DFT results

HSE06 on r2SCAN geometries gives an O atom (bonded to 1 In and 2 Ga; 3.16 Å from the defect) at an O vacancy holding one H (charge +1; as H on metal; the missing O was bonded to 1 In, 2 Ga and 1 Zn; nearest metals Ga at 2.0 Å, Zn at 2.1 Å, In at 2.3 Å, Ga at 2.4 Å and Ga at 3.4 Å) in amorphous phase of In-Ga-Zn-O with 2:3:1 cation stoichiometry (remark: such values missed their lab check; a learned potential made the glass; includes a lasting rearrangement of the glass) a ¹⁷O quadrupole coupling constant (C_Q) of 5.59 MHz.
r2SCAN ΔSCF on r2SCAN+rVV10 geometries predicts that a surface O atom (bonded to H and 2 Zn; donating an H bond to O; 0.2 Å above the adsorbate-free surface's top heavy atom; one of 2 alike) beside intact adsorbed N2H4 on hydroxylated wurtzite ZnO(0001), with 5.6 bridging OH per nm² (coverage 0.92 per nm²) (remark: the slab has an unscreened polarization field; a bond of the surface opens) has an O 1s final-state shift vs. the substrate line of 0.92 eV.
HISS gives V_Ga near the interface of HfO2 with the (0001) face of GaN (0.9 Å into the GaN from interface 1 (Ga-face (0001) GaN against HfO2), site bonded to 3 N + 1 O) (remark: one site in one model; a metastable level in HSE06; the same calculation in HSE06 missed its lab check) a Fermi level position above the GaN VBM where the stable charge state changes between -1 and -2 of 2.15 eV.
LAK with a full core hole on r2SCAN geometries predicts that an O atom (neighbours Ga at 1.88 Å (which has 4 O), In at 2.20 Å (5 O), In at 2.22 Å (6 O), In at 2.32 Å (6 O)) in amorphous phase of In-Ga-Zn-O with 4:1:1 cation stoichiometry (defect-free, melt-quenched sample 7, broadened by 1 eV, energy scale aligned to the experimental peak of ZnO) (remark: not checked against measurements; a learned potential made the glass) has an O K-edge XAS peak cross-section (1st of 3 peaks) of 1.22 Mb, a maximum cross-section σ_max of O K-edge absorption peak 2 of 3 of 0.87 Mb and an oxygen K-edge X-ray absorption cross section at peak 3 of 3 of 0.66 Mb.
r2SCAN+rVV10 predicts that the reaction O-SiH(NMe2)2* + OH → O-SiH(NMe2)(NMeCH2)* + H2O (hydrogen abstraction by a radical; following O-H* + SiH(NMe2)3 → O-SiH(NMe2)2* + HNMe2; the grafted Si is bonded to one O of the surface) on α-cristobalite SiO2(101) with 4.9 single silanols per nm² (1.63 nm² cell) (remark: not checked against measurements) has a ΔE from infinitely separated reactants to infinitely separated products of -1.15 eV, a relative energy of the adsorbed product state before desorption (separated reactants = 0) of -1.93 eV and a ΔE for desorption of the volatile product of 0.78 eV.
PBEsol gives the band of the skeletal bend at W bonded to five F and three Ru (mixed with the Ru-F stretch of F bonded to Ru and W; the higher in wavenumber of 2 such; one mode per cell) at the reacting site before the step WF5* → WF4* + F* (earlier: WF6 dissociates at its bond to F) on bare Ru(0001) (1.0 nm² cell) (remark: such values missed their lab check in r2SCAN+rVV10) an ω_harm of 347 cm⁻¹.
r2SCAN ΔSCF on r2SCAN+rVV10 geometries gives an O atom (bonded to C and Si, and to Ta of the surface; O-C 1.44 Å, O-Si 1.70 Å, O-surface Ta 2.23 Å) of intact adsorbed Si(OEt)4 on bare cubic TaN(100), distorted (coverage 0.65 per nm²) (remark: its lab check passed, but had no case like this; the thin slab distorts; the surface is metastable, as it has a lower form; the slab is probably too thin, so it may be 0.4 eV off; the hole is probably overscreened in this small cell) an O 1s core-level binding energy relative to E_F (calibrated against one experimental peak) of 533.98 eV.
B3LYP-D4/C-PCM predicts that the first transition state in the aqueous cleavage of the In-O bond of In(OH)2(H2O)-OZn(OH)(H2O)2 (a cluster model of an oxide of In, Ga, Zn or Sn, such as IGZO or ITO) by F⁻ (3 further explicit waters, etchant at 1 mol/L, a path on which the metal first binds the new group; at this point: In-F forms) has an imaginary-mode frequency ν_i (magnitude) of 81 cm⁻¹, an incipient In–F bond length of 2.736 Å and an angle between the forming bond and the leaving-group bond of 93 degrees.
r2SCAN on HSE06 geometries predicts that an aluminum substitutional on hafnium neighboring a copper interstitial (Al_Hf–Cu_i) in monoclinic hafnium oxide (charge -1, spin 1/2, about C1 symmetry, nucleus: Hf with 7 O at 2.04 to 2.27 Å, 4.53 Å from the atom with the most spin) (remark: this charge is never the stable one) has a Voronoi spin population of the atom of 0.017 electrons.
r2SCAN predicts that interstitially incorporated Ir in H-containing amorphous SiBCN (8% H) (net charge 0, mean of the cells) (remark: the glass is a bond-switching model; charge or spin leaves the guest in some cells; an electronic state is unsure) has a Bader charge of Ir at the transition state of migration of 0.16 e, a M_tot (migration transition state) of 1.7 Bohr magnetons, a minimum Ir–neighbour separation at the saddle point of the migration path of 2.10 Å and an E_strain(TS) of the amorphous host, migration of 0.38 eV.
BEEF-vdW on rescaled rev-vdW-DF2 geometries gives Ir in place of one Pt atom 4.6 Å below the Pt(111) surface (remark: the same calculation in rev-vdW-DF2 missed its lab check on pure metals) an E_sub (Ir replacing Pt, solid Ir and Pt as references) of 0.24 eV.
r2SCAN predicts that an aluminum substitutional on lanthanum neighboring a germanium substitutional on lanthanum (AlLa–GeLa) in hexagonal lanthanum oxide (charge -3, at a 4-fold site of O, C1 symmetry, local vibrational mode: the 4th highest of 4) (remark: its lab check passed, but had no case like this) has a harmonic vibrational wavenumber of 622 cm⁻¹.
HSE06 predicts that V_O + N near the Al2O3/Al0.25Ga0.75N(0001) interface (a-Al2O3/Al0.25Ga0.75N(000-1) N-face, interface 2, 1.1 Å into the a-Al2O3) (remark: one site in one model; a nearby site is lower; a lower state of another sort isn't counted; a lower structure may be missing; not checked against measurements) has a binding energy relative to an isolated N atom (positive if bound) with the Fermi level at the valence band maximum of Al0.25Ga0.75N of 3.49 eV.
RPBE on r2SCAN geometries gives Cr on Hf's site in Hf [P63/mmc] (remark: not checked against measurements) a dissolution energy of Cr, referenced to bulk Cr of 0.97 eV.
r2SCAN molecular dynamics predicts that the recoil ejection of Zr from the surface of monoclinic-phase ZrO2 (-111), bare prior to replacing O with 2 Cl (3.0 per square nanometre) (kick along the outward normal to the Zr atom, which has 4 Zr-O and 2 Zr-Cl bonds to the surface and lies 2.35 Å below the highest atom, 1.33 nm² cell at 0 K, one trajectory after a recoil of 20.5 eV, the departing fragment being the kicked atoms with any ligands that hung on them, less any that have broken away) (remark: may be off, as the trajectory didn't conserve energy well) has a kinetic energy of the departing fragment along the surface normal at t = 8.25 fs of 18.39 eV, a kinetic energy of the departing fragment along the surface normal at t = 17.34 fs of 14.34 eV, a kinetic energy of the departing fragment along the surface normal at t = 25.81 fs of 11.44 eV, a kinetic energy of the departing fragment along the surface normal at t = 37.09 fs of 8.22 eV, a kinetic energy of the departing fragment along the surface normal at t = 51.83 fs of 4.52 eV and a kinetic energy of the departing fragment along the surface normal at t = 69.99 fs of 2.02 eV.
r2SCAN predicts that a Zn atom (bonded to 4 O at 1.89 to 2.04 Å) in amorphous Ga-Zn-O with Ga:Zn = 1:2 (sample 6, generated by quenching, no defect introduced) (remark: such values missed their lab check; a learned potential made the glass) has a ⁶⁷Zn quadrupolar coupling constant C_Q of -20.3 MHz and an EFG asymmetry parameter η of 0.60.
r2SCAN ΔSCF gives an O atom (neighbours Ga at 1.84 Å (which has 4 O), Zn at 1.94 Å (4 O), In at 2.13 Å (5 O); 2.44 Å from the defect) at an O vacancy with one H 2.4 Å away (charge -1; as H on metal; the missing O was bonded to 2 In, 1 Ga and 1 Zn; the metals nearest to the vacant site are In at 1.5 Å, In at 1.8 Å, Zn at 2.6 Å, Ga at 2.9 Å and Zn at 3.7 Å) in amorphous phase of In-Ga-Zn-O with 5:1:3 cation stoichiometry (remark: not checked against measurements; a learned potential made the glass; it may ionize in a larger cell; metals trap two of the electrons, and in HSE06 such forms are almost never as stable as charge +1; without the cell's charged background, about 0.2 eV higher per unit of positive charge) a XPS chemical shift ΔE_b of the O 1s level relative to its mean in the defect-free film of -0.36 eV.
r2SCAN gives Ga on As's site next to Si on As's site in zinc-blende GaAs [F-43m] (in its lowest form at each charge) (remark: the spin is unsure; one charge would lose its carrier to a band) a donor level (+/0) above E_v of -0.01 eV, a pressure coefficient of the (+1/0) charge transition level with respect to the valence band edge of -8 meV/GPa and a d[E_C − ε(+1/0)]/dP of 119 meV/GPa.
ωB97M-V/SMD//B3LYP-D4 with no outer waters predicts that [TaO(C2H3O2)2(OH)2(H2O)]⁻(aq) (distorted octahedral, singlet, ligand bound by 2 carboxyl O; ligand, in any protonation state: acetate) has an orbital energy of the HOMO of -10.306 eV, a lowest unoccupied molecular orbital (LUMO) energy (state may be diffuse) of 0.843 eV, a solvation energy ΔE_solv in implicit solvent of -275.7 kJ/mol and an electric dipole moment with respect to the center of mass of 10.10 D.
PBEsol predicts that Ca-Ti co-doped wurtzite AlN with 16.7% Ca and 16.7% Ti on the cation sites ((0001) epitaxial film, biaxial strain of +3%, alloy modelled by one Al32Ca8Ti8N48 SQS, spatially uniform P reversal passing through hexagonal BN-like layers) (remark: not checked against measurements) has a switching barrier E_b of 123.3 meV per formula unit, an energy difference between the reversed and initial states at fixed dopant positions of -6.4 meV per formula unit and a P_s = ΔP/2 along the c axis of 100.4 μC/cm2.
r2SCAN gives interstitially incorporated Be in amorphous Zr41Si11N48 (relaxation started from the biggest holes in the network, averaged over sites) (remark: not checked against measurements; a learned potential made the glass; the glass settled further at some sites) an E_sol (ref. bulk Be) of -0.21 eV.
r2SCAN gives a Zn atom (bonded to 4 O; 2.80 Å from the defect) at interstitial H (charge -1; as H on metal; nearest metals Zn at 1.6 Å, Zn at 1.7 Å, Zn at 2.8 Å, Zn at 3.1 Å and Zn at 3.2 Å) in amorphous Ga-Zn oxide (Ga:Zn = 1:5) (remark: such values missed their lab check; a learned potential made the glass; usually not the lowest form at this charge; includes a lasting rearrangement of the glass) a ⁶⁷Zn quadrupolar coupling constant C_Q of 27.3 MHz and an EFG asymmetry parameter η of 0.34.
HSE06 on r2SCAN geometries predicts that an O atom (bonded to 3 Zn; 3.58 Å from the defect) at interstitial H (charge +1; as a hydroxyl; nearest metals Zn at 2.3 Å, Zn at 2.4 Å, Zn at 2.5 Å, Ga at 2.8 Å and Zn at 2.8 Å) in amorphous phase of In-Ga-Zn-O with 1:3:6 cation stoichiometry (remark: such values missed their lab check; a learned potential made the glass) has a ¹⁷O quadrupole coupling constant (C_Q) of 4.49 MHz.
r2SCAN+rVV10//rev-vdW-DF2 predicts that Al(CH3)2 adsorbed on Al-terminated Al3Ta(110) precovered with 17.2 Al per nm² (1.4 nm² cell) (remark: the same calculation in rev-vdW-DF2 missed its lab check on clean surfaces) has a formation energy relative to Al(s), CH4(g) and H2(g) of 0.67 eV and a change in adsorbate binding energy from the clean surface (positive = weakened, negative = strengthened) of -0.05 eV.
harmonic transition-state theory on rev-vdW-DF2 predicts that C2H6* → 2 CH3* on Al-terminated NiAl(100) (remark: this method missed its lab check on barriers) has a base-10 logarithm of the forward reaction rate constant in s⁻¹ at 200 °C of -8.6, a base-10 logarithm of the forward reaction rate constant in s⁻¹ at 300 °C of -4.9, a base-10 logarithm of the forward reaction rate constant in s⁻¹ at 400 °C of -2.2, a log10 of the reverse rate constant in s⁻¹ at 300 °C, per site at unit coverages of -14.2 and a common logarithm of the reaction probability per molecule striking the surface from the gas at 300 °C of -16.9.
r2SCAN+rVV10 in VASP gives SiHCl3 adsorbed on chlorinated rutile TiO2(110), with 2.6 terminal Cl and 2.6 bridging Cl per nm² (coverage 0.87 per nm², intact) (remark: not checked against measurements; depends on the slab's thickness) a ΔE_ads (negative means binding) of -0.66 eV.
r2SCAN+rVV10 gives one triplet O2 molecule in amorphous GeO2 (at one cell's bottleneck, in a ring of 7 Ge and 7 O atoms, centred 2.24 Å from the nearest atom of the undisturbed glass, closest contact O to O 2.53 Å, at the transition state) (remark: a learned potential made the glass; the search can miss sites where the gas takes an electron or reacts) a Bader charge q_mol of the molecule of -0.05 e, an on-molecule spin as a fraction of the free-molecule spin (S/S_free) of 0.98, an internuclear distance of the molecule's bond of 1.227 Å, a Δr_max of the host atoms of 0.48 Å and a strain energy of the glass network of 0.27 eV.
HSE06 predicts that interstitial O near the a-La2O3/a-SiO2 interface (d = 3.2 Å from interface 1 into a-La2O3, first shell: 4 La / 1 O (charge +2), 4 La (charge -2)) (remark: one site in one model; the defect moves or rebonds away from this site) has a total spin magnetization in charge state 0 of 0.00 Bohr magnetons, a shortest bond distance from the O atom, to a neighbouring La, charge state 0 of 2.263 Å and an IAO-based partial atomic charge on O at total charge 0 of -0.74 e.
RPBE//rev-vdW-DF2 gives CO2(ads) → CO(ads) + O(ads) on the Rh(100) surface a transition-state energy relative to the gas-phase reactant of 0.67 eV.
optB88-vdW//rev-vdW-DF2 predicts that HCHO* → CH2* + O* on Cp-precovered Ir(111) (1.9 Cp/nm²) (surface cell area 1.61 nm²) (remark: the same calculation in rev-vdW-DF2 missed its lab check on clean surfaces' barriers; the layer has a lower arrangement that the search missed; the clean surface's cell may differ in width) has a ΔE_a,app (covered − clean), with gas-phase reference states of 0.06 eV.
RPBE//rev-vdW-DF2 gives Al(dmap)(CH3) adsorbed on Al/Cu-terminated η2-CuAl(001) (axes b < c < a) (dmap: 1-dimethylamino-2-propoxide) (remark: the same calculation in rev-vdW-DF2 missed its lab check) a ΔE_f (vs. Al(s), CH4(g), H2O(g), NH3(g), H2(g)) of 4.76 eV.
ωB97X-D3(BJ) gives NbCl5 + Si2Cl6 → Nb(SiCl3)Cl4 + SiCl4 (silylation, gas phase) a Nb–Cl interatomic distance for the bond that reacts in the first reactant of 2.30 Å, a MBO(Nb–Cl) for the reacting bond in the first reactant of 1.13, a first reactant's Hirshfeld charge on niobium of 0.74 e, a reacting Si–Si bond distance in reactant 2 of 2.31 Å, a Mayer bond order for the Si-Si bond of the second reactant that undergoes reaction of 0.90 and a Hirshfeld atomic charge of Si at the reaction center in reactant 2 of 0.24 e.